Task: estimate the r2SCAN molecular dynamics result for the recoil ejection of SiO from the surface of oxygen-modified β-Si₃N₄(10-10) (formerly bare, 2 N substituted by 3 O, 6.0 per nm²) (kick along the outward normal to the group SiO as a whole with ligands that it shared with its neighbours, which has 3 Si-O and 1 O-Si bonds to the surface and whose Si lies 2.42 Å below the highest atom, 1.32 nm² cell at 0 K, one trajectory after a recoil of 29.02 eV).
Answer: sum of the sphere-projected local magnetic moments on the SiO at 47.76 fs 0.40 μB, sum of the sphere-projected local magnetic moments on the SiO at 63.71 fs 0.46 μB, sum of the sphere-projected local magnetic moments on the SiO at 87.63 fs 0.15 μB and sum of the sphere-projected local magnetic moments on the SiO at 124.79 fs 0.00 μB